When bcc Mo symmetric tilt Σ9 (114)/[1-10] GB with Na solute (solute coverage of one atom per 0.84 nm²) is calculated with DFT-PBEsol (remark: only its sign in r2SCAN was checked against measurements), the Rice-Wang change in the work of separation per solute atom (negative if embrittling) (solute at its most stable site on either fracture surface) is -2.67 eV.
We ran DFT-r2SCAN on the B-for-Si substitution at the coincidence interface of Ta-terminated TaN(0001) (WC structure type) on Pnma NiSi(010) (solute coverage 1 atom per 1.42 nm², 5:19 coincidence cell, 7.4° rotation, TaN strained 3.5% and -3%) (remark: this method missed its lab check; an idealized interface, with no sites tried inside the TaN; the host has moments that may be an artifact; the conductor would break within itself first) and found that its Rice-Wang change in the work of separation per solute atom (negative if embrittling) (solute on the TaN fracture surface) is -0.16 eV and its change in the work of separation per area (solute on the TaN fracture surface) is -0.02 J/m².
We ran RPBE on Sn substituting for Si at the (211) twin boundary in C11b WSi2 (solute coverage of one atom per 0.85 nm²) (remark: not checked against measurements) and found that its Rice-Wang change in the work of separation per solute atom (negative if embrittling) (solute at its most stable site on either fracture surface) is -1.27 eV.
When P substituting for Mo at the coincidence interface of tetragonal MoSi2(110) with Si-terminated 3C-SiC(111) (solute coverage 1 atom per 0.71 nm², 4:9 coincidence cell, 0.1° rotation, SiC strained -2% and -2.3%) is calculated with RPBE (remark: the same calculation in r2SCAN missed its lab check; an idealized interface, with no sites tried inside the SiC; includes a transfer of charge that parted faces wouldn't have), the Rice-Wang change in the work of separation per solute atom (negative if embrittling) (solute on the SiC fracture surface) is -3.16 eV.
When Ag at the coincidence boundary between Ru (0001) and 3C-SiC (111) terminated by Si (solute coverage 1 atom per 0.76 nm², 4:3 coincidence cell, 30° rotation, SiC strained 1.4% and 1.4%) is calculated with DFT-PBEsol (remark: the same calculation in r2SCAN missed its lab check; an idealized interface, with no sites tried inside the SiC), the Rice-Wang change in the work of separation per solute atom (negative if embrittling) (solute on the Ru fracture surface) is -0.67 eV.
We ran RPBE on B_Si at the NiSi2(111) (Si-terminated)/TaN(0001) (WC-type, Ta-terminated) coincidence interface (solute coverage 1 atom per 0.88 nm², 7:12 coincidence cell, 10.9° rotation, TaN strained -1% and -1%) (remark: the same calculation in r2SCAN missed its lab check; an idealized interface, with no sites tried inside the TaN; the conductor would break within itself first) and found that its Rice-Wang change in the work of separation per solute atom (negative if embrittling) (solute on the TaN fracture surface) is 0.17 eV.
We ran RPBE on the Mn_Ni substitutional defect at the NiAl(110)/Ru(0001) coincidence-lattice interface (1 solute per 0.93 nm², 8:15 surface unit cell match, twist angle 30°, Ru strain -0.2% and -2.2%) (remark: the same calculation in r2SCAN missed its lab check; an idealized interface, with no sites tried inside the Ru; the conductor would break within itself first) and found that its Rice-Wang change in the work of separation per solute atom (negative if embrittling) (solute on the NiAl fracture surface) is 0.35 eV.
When Zn segregant at the N-terminated Ir(111)/TiN(111) coincidence interface (solute coverage 1 atom per 1.02 nm², 16:13 coincidence cell, 13.9° rotation, TiN strained 0.8% and 0.8%) is calculated with RPBE (remark: the same calculation in r2SCAN missed its lab check; an idealized interface, with no sites tried inside the TiN), the Rice-Wang change in the work of separation per solute atom (negative if embrittling) (solute on the TiN fracture surface) is 0.56 eV.
We ran DFT-PBEsol on interfacial W in the Rh(111)/Ta-TaN(0001) coincidence interface (Ta-terminated TaN, WC structure type) (solute coverage 1 atom per 1.00 nm², 16:13 coincidence cell, 13.9° rotation, TaN strained 1.5% and 1.5%) (remark: the same calculation in r2SCAN missed its lab check; an idealized interface, with no sites tried inside the TaN; the conductor would break within itself first) and found that its Rice-Wang change in the work of separation per solute atom (negative if embrittling) (solute on the Rh fracture surface) is -0.45 eV.
When Mg substituting for Si at the coincidence CoSi2–bilayer graphene interface (Si-terminated CoSi2(111)) (one solute per 1.10 nm² of interface, 3:7 surface-cell match, rotation angle 10.9°, graphene under 0.1% and 0.1% in-plane strain) is calculated with r2SCAN+rVV10 (remark: the same calculation in r2SCAN missed its lab check; an idealized interface, with no sites tried inside the graphene), the Rice-Wang change in the work of separation per solute atom (negative if embrittling) (solute on the graphene fracture surface) is 2.90 eV and the change in the work of separation per area (solute on the graphene fracture surface) is 0.42 J/m².
When C substituting for Si at the coincidence interface of B20 CoSi(001) with N-terminated TiN(111) (solute coverage 1 atom per 1.15 nm², 6:15 coincidence cell, 0° rotation, TiN strained 1.5% and -2.4%) is calculated with DFT-r2SCAN (remark: this method missed its lab check; an idealized interface, with no sites tried inside the TiN; r2SCAN probably overstates its magnetism; may not be fully relaxed; the host has moments that may be an artifact; the interface was relaxed in a higher electronic state), the Rice-Wang change in the work of separation per solute atom (negative if embrittling) (solute on the TiN fracture surface) is 0.86 eV and the change in the work of separation per area (solute on the TiN fracture surface) is 0.12 J/m².
When Cu at the Σ5 (210)/[001] symmetric tilt GB in body-centred cubic W (solute coverage of one atom per 0.90 nm²) is calculated with DFT-PBEsol (remark: only its sign in r2SCAN was checked against measurements), the Rice-Wang change in the work of separation per solute atom (negative if embrittling) (solute at its most stable site on either fracture surface) is -0.80 eV.